DFT results

Compound & Symmetry & Case & Functional & Total energy per atom referenced to zero strain [meV atom⁻¹] & Uniaxial stress (+ tensile, − compressive) [GPa] \\
\hline
Sc2InHf2N5 & #166 & -1% uniaxial strain along [11-20] & MACE-MPA-0 (machine-learned potential) & 1.286 & -3.063 \\
Ge5SSeTe3 & #8 & +3% uniaxial strain along [010], other dimensions held & PET-OMat-S (machine-learned potential) & 5.051 & 2.022 \\